Computed values

C2 Hf1 Si1 (space group No. 8), gallium atom occupying a silicon lattice site (Ga_Si) (site 1 of 4), 1 in 12 by PBEsol → lattice constant a 5.739 Å, lattice constant b 3.313 Å, lattice constant c 22.15 Å, change in volume per atom 0.626 %
Cu1 O5 Se2 (space group No. 2), bismuth atom occupying a copper lattice site (Bi_Cu), 1 in 4 by rev-vdW-DF2 → lattice constant a 5.081 Å, lattice constant b 6.682 Å, lattice constant c 8.126 Å, mean distance from the doped site to its 4 nearest neighbours 2.297 Å, change in volume per atom 6.643 %